Task: estimate the HSE06 hybrid DFT result for TiTaCo₂Al₄ in P4mm, No. 99.
Answer: C33 241.2 GPa, C44 71.59 GPa and Poisson's ratio (Voigt–Reuss–Hill average) 0.241

Q: What does DFT (PBEsol) give for CsRhSe₂ in R3m, No. 160?
A: The C33 is 85.10 GPa, the C44 is 27.42 GPa, the Poisson's ratio (Voigt–Reuss–Hill average) is 0.280, the longitudinal sound speed in the polycrystalline material is 3.853 km s⁻¹, the vt (polycrystal) is 2.128 km s⁻¹ and the Debye temperature (elastic) is 242.1 K.

Q: What does HSEsol give for LaAlGe₂ in P3̄m1, No. 164?
A: The C33 is 127.2 GPa, the C44 is 53.81 GPa, the Poisson's ratio (Voigt–Reuss–Hill average) is 0.300, the longitudinal sound speed in the polycrystalline material is 4.628 km s⁻¹, the vt (polycrystal) is 2.474 km s⁻¹ and the Debye temperature (elastic) is 292.1 K.

Q: What does DFT (PBEsol) give for Hf6CuTe2 in P-62m?
A: The C33 is 183.4 GPa, the C44 is 70.26 GPa, the Poisson's ratio (Voigt–Reuss–Hill average) is 0.293, the longitudinal sound speed in the polycrystalline material is 4.109 km s⁻¹, the vt (polycrystal) is 2.223 km s⁻¹ and the Debye temperature (elastic) is 271.4 K.

Q: What does DFT (PBEsol) give for Ru₂NiCu₅ in P3m1, No. 156?
A: The C33 is 339.0 GPa, the C44 is 61.74 GPa, the Poisson's ratio (Voigt–Reuss–Hill average) is 0.339, the longitudinal sound speed in the polycrystalline material is 5.532 km s⁻¹, the vt (polycrystal) is 2.728 km s⁻¹ and the Debye temperature (elastic) is 398.9 K.

Task: estimate the DFT (PBEsol) result for CsSrBi in P4/nmm, No. 129.
Answer: C33 24.63 GPa, C44 4.84 GPa, Poisson's ratio (Voigt–Reuss–Hill average) 0.287, longitudinal sound speed in the polycrystalline material 2.240 km s⁻¹, vt (polycrystal) 1.225 km s⁻¹ and Debye temperature (elastic) 111.6 K

Task: estimate the DFT (PBEsol) result for Ti3PtO in I4/mcm.
Answer: C33 248.9 GPa, C44 6.85 GPa and Poisson's ratio (Voigt–Reuss–Hill average) 0.438

Q: What does DFT (PBEsol) give for ordered Cd₀.₅Zn₀.₅Si₀.₅Ge₀.₅As₂ in I4̄, No. 82?
A: The C33 is 94.51 GPa, the C44 is 46.91 GPa, the maximum zone-centre phonon frequency ω_max of the modelled cell is 370.4 cm-1, the mixing energy relative to CdZnSi₂As₄ and CdZnGe₂As₄ in the I4̄ structure is 1.873 meV per atom, the Poisson's ratio (Voigt–Reuss–Hill average) is 0.276 and the longitudinal sound speed in the polycrystalline material is 4.686 km s⁻¹.

Task: estimate the HSE06 hybrid DFT result for Zr₃Ti₂NbN₆ in P3m1, No. 156.
Answer: C33 484.1 GPa, C44 205.0 GPa and Poisson's ratio (Voigt–Reuss–Hill average) 0.255

Task: estimate the DFT (PBEsol) result for Zr₃Se₂ in I4/mmm, No. 139.
Answer: C33 60.27 GPa, C44 49.44 GPa, Poisson's ratio (Voigt–Reuss–Hill average) 0.219, longitudinal sound speed in the polycrystalline material 4.563 km s⁻¹, vt (polycrystal) 2.737 km s⁻¹ and Debye temperature (elastic) 327.7 K

Task: estimate the N12 result for Fr3Ag3Sb2 in R-3m.
Answer: C33 29.71 GPa, C44 7.96 GPa, Poisson's ratio (Voigt–Reuss–Hill average) 0.304, longitudinal sound speed in the polycrystalline material 1.915 km s⁻¹, vt (polycrystal) 1.016 km s⁻¹ and Debye temperature (elastic) 100.3 K

Q: What does DFT (PBEsol) give for Mg4Sc5Al in P4/mmm?
A: The C33 is 67.51 GPa, the C44 is 64.92 GPa, the Poisson's ratio (Voigt–Reuss–Hill average) is 0.263, the longitudinal sound speed in the polycrystalline material is 6.077 km s⁻¹, the vt (polycrystal) is 3.447 km s⁻¹ and the Debye temperature (elastic) is 408.7 K.